First-principles data

- C13H13NO in P-1: r²SCAN+rVV10 elastic stiffness C45 -1.1 GPa, elastic stiffness C46 -1.4 GPa, elastic stiffness C56 0.5 GPa
- Ta₃W₅ in Im3̄m: r2SCAN shortest Ta–W bond length 2.78 Å, closest W–W contact distance 2.78 Å
- Cr₃H₉S₂O₁₅ in P1: r²SCAN+U+rVV10 shifted to the HSE06 gap n∞ 1.73, optical dielectric constant 2.99, real part of the complex refractive index at 589 nm 1.75, double refraction at long wavelengths 0.029, double refraction for 589 nm light 0.032, reciprocal dispersive power 50
- ordered Rb₀.₅Na₀.₅Br in R3̄m: r²SCAN+rVV10 shortest Na–Br bond length 3.02 Å, shortest Rb–Br bond length 3.36 Å